compound & symmetry & system & functional & volume per atom [A^3/atom] \\
\hline
Nb$_{2}$Mn & #139 & - & r2SCAN meta-GGA & 16 \\
Ti2Co5NiAl4 & I4/mmm & - & DFT (PBEsol) & 12 \\
SnPt$_{4}$Te$_{10}$ & #12 & at 3 GPa & r²SCAN+D3(BJ) & 25 \\
SrCa$_{2}$Cr$_{3}$Ni$_{3}$P$_{6}$ & #22 & - & DFT (PBEsol) & 16 \\